Calculated properties

Formula  Space group  System  Functional  Remark  Result
cubic Sr3Ga2V3O12  Ia-3d, #230  -  r²SCAN  -  V/N 12.7 Å3/atom
tetragonal CuMnTeO6  P42nm, #102  -  r²SCAN+U  -  shear modulus 73 GPa; Young modulus 195 GPa
ZrCuGe  Pnma  (210) surface  RPBE  -  E_ad of Cl using RPBE -1.62 eV; E_ads of OH (RPBE) -1.20 eV; energy of adsorption of Cl minus that of OH using the Hammer–Hansen–Nørskov revised PBE (RPBE) functional -0.41 eV
triclinic FeB3  P-1, #2  spin-restricted  r²SCAN  -  ΔE_f -0.09 eV atom⁻¹
hexagonal Hf6Zr7AsN12  P-6m2, #187  -  GGA-PBEsol  -  B_0 255 GPa
rhombohedral Na2Ta3B8  R-3m, #166  -  r²SCAN  -  shear modulus 61 GPa; Young modulus 158 GPa
cubic La3ThN4(100) surface  Pm-3m, #221  -  r²SCAN  on the LaThN2 side of (100), N next to Th, H to La, N and Th  kinetic barrier to dissociation of surface-bound NH3 with the r2SCAN meta-GGA 0.28 eV; r2SCAN TS energy for NH3 dissociation relative to the gas-phase molecule and clean surface -0.41 eV
monoclinic AgBi2Te4(001) surface  C2/m, #12  -  RPBE  relaxed again to a volume 10% larger than its try's  E_ads of CO (RPBE) -0.02 eV
monoclinic Cs3InO3  C2/m, #12  -  r²SCAN  -  magnetization M 0.00 Bohr magnetons per atom
orthorhombic Nb7Ru6B8  Immm, #71  -  r²SCAN  -  ρ 8.96 g/cc; energy relative to the most stable decomposition products 170 meV/atom; cohesion energy 6.80 eV atom⁻¹; N(E_F) 0.52 per eV per atom
trigonal Hf5Sn2C4  P-3m1, #164  -  r²SCAN  -  V/N 16.3 Å3/atom
Si2C  P42/ncm  -  r²SCAN  -  ΔE_f 0.03 eV atom⁻¹